{"formula": "adsorbed MoOI3 on the Mo–Si-terminated t-MoSi2(110) surface (t = tetragonal)", "xc": "rev-vdW-DF2", "intra-adsorbate Mo–O bond length [angstrom]": 1.82}